Computed values

| crystal | symmetry | case | method | theoretical widest band gap in the vicinity of the Fermi level [eV] | theoretical HOMO-LUMO energy gap ΔEHL [eV] |
|---|---|---|---|---|---|
| TiSrSi2O7 | Cmcm | Sn_{Si} center, substituted fraction x = 1/8 | HSE06 | 4.922 | 4.922 |
| ordered AlAs0.6Sb0.4 | R3m | neutral As_{Al} center (site 5 of 5), 40-site supercell | CAM-B3LYP+SOC | 2.438 | 2.438 |